Computed values

With PET-MAD-S 1.6 (machine-learned potential), we obtain for La5PSb4 (I4/mmm) a G_Hill of 33.76 GPa, a Hill-averaged Young's modulus of 82.37 GPa, an elastic stiffness coefficient c11 of 89.60 GPa, an elastic stiffness coefficient c12 of 43.37 GPa, an elastic stiffness coefficient c13 of 13.07 GPa and an elastic stiffness coefficient c33 of 122.8 GPa.